Simulation summary

Crystal; Space group; Case; Theory; Remark; Result
Ge3C; R-3m; (11-20) face, t_film = 3.6 Å; hybrid DFT (HSE06); -; computed lowest direct bandgap 0.558 eV
RbNaCuAs; P2_1/m; neutral Xe interstitial defect, vs. pure elements, 32 atoms/cell; DFT (r2SCAN); -; formation energy 2.09 eV
HfGeSi2O8; Cmm2; (1 0 0) face, t_film = 9.2 Å; SevenNet-0 (machine-learned potential); -; specific surface energy 0.89 J/m2
NiPt; C2/m; -; DFT-PBEsol; -; "cell length a 8.780 Å; b-axis lattice constant 2.686 Å; c-axis length 4.464 Å; theoretical density 16.37 g/cm^3; avg. NN distance rNN 2.560 Å; average distance from Ni to its 12 nearest neighbors 2.622 Å"
MgZn2-type YbCd2; -; -; DFT-PBEsol; -; near-Fermi-level density of states (DOS, window half-width ≈ 0.4 eV) 3.485 states/eV per atom
Nb2W2Mo; Fmm2; -; DFT-PBEsol; -; "near-Fermi-level density of states (DOS, window half-width ≈ 0.2 eV) 0.534 states/eV per atom; Hill-averaged shear modulus GH 104.0 GPa; Hill Young's modulus EH 274.0 GPa; Poisson's ratio from the Hill-averaged bulk and shear moduli 0.318; isotropic aggregate VP 5.419 km s⁻¹; polycrystalline transverse sound velocity 2.800 km s⁻¹"
Na2Nb2Se3S; P3m1; (11-20) surface, 8.7 Å film; WC; -; E_vac − E_CBM 4.03 eV
TaNi4Ga; C2/m; -; hybrid DFT (HSE06); doubtful: it includes the strain energy of another functional's geometry; ΔHf -0.28 eV per atom